Simulation summary

LiRhCdSn [P63mc], (10-10) surface by DFT (r2SCAN) (remark: on (10−10), nearest to Rh) => H2 dissociation barrier relative to the adsorbed molecule at the r2SCAN level 0.13 eV, E_a(H2(g) dissociative adsorption, r2SCAN) 0.05 eV, E_TS for H2 dissociation in r2SCAN 0.05 eV
ScTa5C6 [C2/m, no. 12], H interstitial defect (H_i) by DFT (r2SCAN) => binding energy of a single interstitial H atom -1.71 eV, volume occupied by a single inserted H atom 3.2 Å3, H-induced change in net cell magnetic moment (one atom added) 0.00 μ_B
cobalt mononitride (CoN) [F-43m, no. 216] by DFT (r2SCAN) => maximum atomic magnetic moment μ_max 1.12 μ_B, magnetic polarization J 0.00 T, absolute DOS spin polarization at E_F 0.00 %, E(lowest non-FM order) − E(FM) -37 meV per magnetic atom
CaLaAlGeO6 [R3, no. 146] by DFT (r2SCAN) => V/N 10.7 Å³/atom